| Crystal | Space group | Functional | Result |
|---|---|---|---|
| PbBiInCl6 | P-31c | r2SCAN + spin-orbit coupling | spin-splitting energy ΔE (VB) 0.00 meV; valence-band spin-splitting strength αv 0.00 eV Å; conduction-electron spin splitting 0.00 meV; linear spin-splitting coefficient of the conduction band 0.00 eV Å |
| C8H6O5Pb | P2_1/c, no. 14 | r2SCAN + spin-orbit coupling | spin-splitting energy ΔE (VB) 0.00 meV; valence-band spin-splitting strength αv 0.00 eV Å; conduction-electron spin splitting 0.00 meV; linear spin-splitting coefficient of the conduction band 0.00 eV Å |
| Y2Te3 | R-3m, no. 166 | r2SCAN + spin-orbit coupling | spin-splitting energy ΔE (VB) 0.00 meV; valence-band spin-splitting strength αv 0.00 eV Å; conduction-electron spin splitting 0.00 meV; linear spin-splitting coefficient of the conduction band 0.00 eV Å |
| CaCeB2O6 | R-3, no. 148 | r2SCAN + spin-orbit coupling | spin-splitting energy ΔE (VB) 0.00 meV; valence-band spin-splitting strength αv 0.00 eV Å; conduction-electron spin splitting 0.00 meV; linear spin-splitting coefficient of the conduction band 0.00 eV Å |
| Th3Sb4 | I-43d, no. 220 | r2SCAN + spin-orbit coupling | spin-splitting energy ΔE (VB) 0.00 meV; conduction-electron spin splitting 2 meV |
| Zn2SrCs2Se4 | C2/m, no. 12 | r2SCAN + spin-orbit coupling | spin-splitting energy ΔE (VB) 0.00 meV; valence-band spin-splitting strength αv 0.00 eV Å; conduction-electron spin splitting 0.00 meV; linear spin-splitting coefficient of the conduction band 0.00 eV Å |
| C12H16MgO8 | P2_1/c, no. 14 | r2SCAN + spin-orbit coupling | spin-splitting energy ΔE (VB) 0.00 meV; valence-band spin-splitting strength αv 0.00 eV Å; conduction-electron spin splitting 0.00 meV; linear spin-splitting coefficient of the conduction band 0.00 eV Å |
| Ag2SiTe2Se | Cmc21 | r2SCAN + spin-orbit coupling | spin-splitting energy ΔE (VB) 52 meV; valence-band spin-splitting strength αv 0.24 eV Å; conduction-electron spin splitting 11 meV; linear spin-splitting coefficient of the conduction band 0.56 eV Å |
| C8H21O4PS | P-1, no. 2 | r2SCAN + spin-orbit coupling | spin-splitting energy ΔE (VB) 0.00 meV; valence-band spin-splitting strength αv 0.00 eV Å; conduction-electron spin splitting 0.00 meV; linear spin-splitting coefficient of the conduction band 0.00 eV Å |
| RaSbO2At | Cmcm | r2SCAN + spin-orbit coupling | spin-splitting energy ΔE (VB) 0.00 meV; valence-band spin-splitting strength αv 0.00 eV Å; conduction-electron spin splitting 0.00 meV; linear spin-splitting coefficient of the conduction band 0.00 eV Å |
| HfInCuS3 | P2_1/m, no. 11 | r2SCAN + spin-orbit coupling | spin-splitting energy ΔE (VB) 0.00 meV; valence-band spin-splitting strength αv 0.00 eV Å; conduction-electron spin splitting 0.00 meV; linear spin-splitting coefficient of the conduction band 0.00 eV Å |
| Rb6CaI8 | R-3 | r2SCAN + spin-orbit coupling | spin-splitting energy ΔE (VB) 0.00 meV; valence-band spin-splitting strength αv 0.00 eV Å; conduction-electron spin splitting 0.00 meV; linear spin-splitting coefficient of the conduction band 0.00 eV Å |